triclinic O10Pb4Ti (P-1, triclinic), (112)-oriented surface by r2SCAN → surface energy σ 0.80 J m⁻²
tetragonal ordered Mg0.25Zn0.75Se (I-42m, tetragonal), (103)-oriented surface by r²SCAN+rVV10 → surface energy σ 0.70 J m⁻²
orthorhombic STi2Zr (Cmcm, orthorhombic), (021)-oriented surface by r2SCAN → surface energy σ 1.83 J m⁻²
B19 MoRh, (111)-oriented surface by r2SCAN → surface energy σ 2.76 J m⁻²
Ca2Ga2Se2S3 (P1), (001) surface by r2SCAN → surface energy σ 0.37 J m⁻²
tetragonal Cu4O2P4Th3 (I4/mmm, tetragonal), (107)-oriented surface by r2SCAN → surface energy σ 0.95 J m⁻²
tetragonal Nb2Pt (P42/mnm, tetragonal), (201)-oriented surface by r2SCAN → surface energy σ 2.66 J m⁻²
hexagonal AsKZn (P63/mmc, hexagonal), (0001)-oriented surface by r2SCAN (remark: may be polar) → surface energy σ 0.85 J m⁻²
trigonal O15Sr5Ta4 (P-3m1, trigonal), (01-12)-oriented surface by r2SCAN → surface energy σ 1.14 J m⁻²
triclinic Ag16InSe32Y15 (P1, triclinic), (010)-oriented surface by r2SCAN → surface energy σ 0.50 J m⁻²
MoPd2 (Immm), (015) surface by r2SCAN → surface energy σ 2.35 J m⁻²
trigonal AgIn3La2 (P3m1, trigonal), (0001)-oriented surface by r2SCAN → surface energy σ 0.99 J m⁻²
YRhO3 (Pnma), (121) surface by r²SCAN+rVV10 → surface energy σ 2.06 J m⁻²
A15 Cr3Ir, (321)-oriented surface by r2SCAN → surface energy σ 2.45 J m⁻²
Ho3RhO6 (R-3), (21-31) surface by r2SCAN (remark: may be polar) → surface energy σ 1.54 J m⁻²
D022 Al3Nb, (101)-oriented surface by r²SCAN+rVV10 → surface energy σ 2.29 J m⁻²